DFT results

* Ir (Fm-3m), cleavage through a sheet of Li on Ir sites in the (111) plane, 3.91 Li per nm² or 1 per 4 primitive cells of the plane, neutral cell, cut between atomic planes 2.22 Å apart: RPBE on rescaled r²SCAN geometries (remark: the same calculation in r2SCAN missed its lab check) E_seg per Li atom (bulk → relaxed cleavage surface, negative values weaken cohesion) 0.02 eV, change in relaxed work of separation ΔW_sep/W_sep,0 relative to the pure crystal 0.3 %
* Mo (Im-3m), cleavage through a sheet of Li on Mo sites in the (100) plane, 2.52 Li per nm² or 1 per 4 primitive cells of the plane, neutral cell, cut between atomic planes 1.58 Å apart: r²SCAN+rVV10 on r²SCAN geometries (remark: the same calculation in r2SCAN missed its lab check; r2SCAN probably overstates the clean faces' magnetism) E_seg per Li atom (bulk → relaxed cleavage surface, negative values weaken cohesion) -2.69 eV, change in relaxed work of separation ΔW_sep/W_sep,0 relative to the pure crystal -14.5 %